Simulation summary

## Ca5CuO6 (C2/m)
r2SCAN+U results
enthalpy of formation: -2.8 eV/atom

## alpha-gadolinium metaborate
DFT-r2SCAN results
enthalpy of formation: -2.9 eV/atom

## neodymium iron garnet (Nd3Fe5O12)
r2SCAN+U results
G: 74 GPa
E-modulus: 192 GPa

## Sc4Sn2C (I4/mmm)
DFT-r2SCAN results
enthalpy of formation: -0.9 eV/atom